Within DFT (r2SCAN), 4H-SiC (space group P6₃mc) in which S replaces 6.25% of the Si atoms (3.0×10²¹ cm⁻³) (periodic array of neutral dopants, site beside 4 C (quasi-cubic), at the undoped r2SCAN lattice, site symmetry m) (remark: not checked against measurements) is found to have a mean radius R<sub>1</sub> of the first coordination shell of S of 2.005 Å, a length of the shortest bond to sulfur of 1.795 Å, a longest S nearest-neighbor bond length of 2.553 Å, a S off-center displacement of 0.14 Å, a mean radius R<sub>1</sub> of the replaced atom's first coordination shell in the dopant-free host of 1.885 Å and an average relative change in lattice parameter for an unconstrained cell of 0.385 %.